[transition-state theory on HSE06-D3(BJ)//r2SCAN+rVV10 with a CCSD(T) cluster correction] hydrogen-terminated (100) surface of Si0.5Ge0.5 (2×1 reconstruction, one H per dimer atom), reaction Si-H* + TiCl4 → Si-TiCl3* + HCl (ligand exchange on a hydrogen-ended surface), 1.22 nm² cell (remark: not checked against measurements; one random arrangement of the alloy): log10 k_ads→TS (k in s⁻¹) at 300 °C = -1.0, log10 k_ads→TS (k in s⁻¹) at 400 °C = 1.0
[PBEsol ΔSCF on r2SCAN+rVV10 geometries] bare, unpassivated (-111) surface of the monoclinic polymorph of ZrO2, surface O atom (bonded to 2 Zr, and to W of the adsorbate; 0.1 Å above the adsorbate-free surface's top heavy atom) beside reacted WF6 (split into F5W (on O and Zr) and F (on Zr)), coverage 0.75 per nm² (remark: its lab check passed, but had no case like this; other products may be lower): binding energy Eb of the oxygen 1s level with respect to the vacuum level of the surface without adsorbates (calibrated to one measured line) = 535.72 eV, O 1s binding energy shift relative to the substrate peak = 0.38 eV
[r2SCAN-D4/SMD//B3LYP-D4] aqueous cleavage of the Si-Br bond of Si(SiH3)3-Br (a cluster model of silicon after a halogen's etch) by HO2⁻ (keeping its O-O bond), 3 further explicit waters, etchant at 1 mol/L, an alternative to the lowest path found, associative path (remark: this method missed its lab check; rough, as a constrained structure stands in for a saddle): Δ‡G at 25 °C (greatest increase from the reactants or any preceding local minimum) = 32.9 kJ mol⁻¹
[r2SCAN] a-InGaZnO (In:Ga:Zn = 4:1:1), In atom (bonded to 6 O; 3.93 Å from the defect) at an O vacancy (charge +2; the missing O was bonded to 3 In and 1 Zn; nearest metals In at 2.4 Å, In at 2.4 Å, In at 2.5 Å, Zn at 2.5 Å and Zn at 3.2 Å) (remark: such values missed their lab check, which had only other elements; a learned potential made the glass): nuclear quadrupole interaction constant C_Q(¹¹⁵In) = 182 MHz, asymmetry parameter η of the electric field gradient tensor = 0.84
[CCSD(T) with measured sublimation enthalpies and rev-vdW-DF2's formation energy of the solid] the reaction Ti(CH3)2Cp2(g) + 2 SiH3CH3(g) → TiSi2(s) + 14/5 CpH(g) + 28/5 H2(g): ΔH(298 K) of reaction = 2.43 eV
[ωB97M-V//ωB97X-D3(BJ)] product complex of the gas-phase reaction Si(CH3)3(N(CH3)2) + Si(O)(OSiH3)3 → Si(CH2)(CH3)2(N(CH3)2) + Si(OH)(OSiH3)3, doublet; second reactant: a molecular model of a non-bridging oxygen, which is an Si-O radical; surface modeled: silica (remark: not checked against measurements): enthalpy at 298 K with respect to the infinitely separated reactants = -134.7 kJ mol⁻¹
[PBEsol] polar orthorhombic (Pca21) ZrO2 with uncompensated vacancies on 3.12% of the O sites, (111) film at +2% biaxial strain, Zr32O62 cell (remark: not checked against measurements): direction-averaged clamped-strain static permittivity = 28.9, static relative permittivity εr along the film normal at constant strain = 27.6, ε∞ (mean) = 6.10, low-frequency dielectric constant along [100], the long axis, at constant strain = 24.3, κ along b (static, fixed strain) = 31.2, static dielectric constant along the polar c axis at fixed strain = 31.0
[rev-vdW-DF2] Rh(MeCp) adsorbed on Rh(111): q_ads (Bader) = 0.28 e, adsorbate-induced work function change, one adsorbate per 1.01 nm² = -1.12 eV, highest unscaled harmonic adsorbate frequency ω_max = 3154 cm^-1
[r2SCAN] magnesium oxide, Sn-on-Mg substitution, neutral: Sn off-site displacement Δr = 0.00 angstrom
[PBEsol] anatase-phase TiO2 with 4 F substituted for O and 1 Ti atom removed in a cell of 16 formula units, lowest arrangement found, stress-free, space group C2 (remark: not checked against measurements): minimum Γ-point optical phonon wavenumber (47-atom cell, without LO/TO splitting) = 70 cm^-1, max. optical phonon freq. at Γ (47-atom cell, no NAC) = 821 cm^-1
[transition-state theory on r2SCAN+rVV10] amorphous Si3N4 with 4.3 NH2 and 4.3 NH per nm², reaction [CH3O3S]* + HfCl4 → Cl* + [CH3O3S]HfCl3 at a full inhibitor layer of methanesulfonic acid (bound by MeSO3H + NH2* → CH3SO3* + NH3; 3.4 per nm²), less one molecule per cell,, 1.16 nm² cell, gas at 10 Pa (remark: not checked against measurements; its edge-sharing tetrahedra may be unusually reactive; one patch of a glass that a learned potential made; the slab has a lower form; with estimated vibrations): log10 of the site-normalized net reaction rate in s⁻¹ at 150 °C, with competing channels neglected = -11.5, log10 of the site-normalized net reaction rate in s⁻¹ at 250 °C, with competing channels neglected = -8.8, log10 of the site-normalized net reaction rate in s⁻¹ at 350 °C, with competing channels neglected = -7.6
[r2SCAN + Landauer transport] bcc Mo bicrystal containing interstitial O at an asymmetric Σ75 boundary, (3 -4 0)∥(2 -11 10), misoriented by 52.2°, site ranked 104 of 142 from the most stable by a learned potential, 0.67 solute atoms per nm² (remark: this method missed its lab check on pure metals' clean boundaries): excess specific resistance relative to the clean boundary = 0.049 fΩ m², specific resistance = 0.994 fΩ m², average probability that an electron coming from the (3 -4 0) grain is reflected = 54.3 %, average probability that an electron coming from the (2 -11 10) grain is reflected = 53.6 %, Landauer–Büttiker conductance per unit area = 0.5426 ×10¹⁵ S/m²
[HSE06 on r2SCAN+rVV10 geometries] 180° polarization domain wall on the (010) plane of orthorhombic Zr0.982Si0.018O2 (space group No. 29, Pca2_1), with the tetragonal pattern reversed and the polar layers in register, which is locally Pbca, one random arrangement of 168 sites (remark: not checked against measurements): domain wall energy = 12 mJ/m²
[r2SCAN with HSE06 band edges] α-quartz germanium dioxide, W-on-Ge substitution (remark: spin-orbit coupling matters here, and is left out; less sure for a partly filled d or f shell; the host's gap may be too narrow): charge-state transition level (2+/+) referenced to the VBM = 3.33 eV, charge-state transition level (2+/+) under the CBM = 2.15 eV, charge-state transition level (+/0) referenced to the VBM = 4.83 eV, charge-state transition level (+/0) under the CBM = 0.66 eV
[TASK on r2SCAN geometries] Si3Ge (P-4m2) with P on 6.25% of the Ge sites (7.5×10²⁰ cm⁻³), ordered alloy, periodic array of neutral dopants, at the undoped r2SCAN lattice, no spin-orbit coupling (remark: the same calculation in HSE06 missed its lab check): cc component of the optical mass tensor for undoped host bands rigidly filled to the same electron density = 0.404 mₑ, rigid-band optical mass m*_opt perpendicular to c of the undoped crystal at matched electron density = 0.450 mₑ
[HSE06 on r2SCAN+rVV10 geometries] tetragonal P42/nmc phase of Hf0.5Zr0.5O2 with 1.56% of the O sublattice left vacant without charge compensation, stress-free, one quasi-random Hf16Zr16O63 cell (remark: not checked against measurements): highest occupied state relative to that of the ferroelectric Pca2_1 phase (anion alignment) = 0.22 eV, conduction band minimum relative to that of the polar Pca21 phase (aligned at the anions) = 0.08 eV